Computed values

When Fe6SnAs in P-6m2 ((0001) plane strained biaxially by -3%) is calculated with PBE, the out-of-plane strain ε⊥ for the (0001) orientation is 2.286 %.
We ran PBE on Fe3Co4Ni2Si3 in P-3m1 ((0001) plane strained biaxially by -1%) and found that its out-of-plane strain ε⊥ for the (0001) orientation is 0.957 %.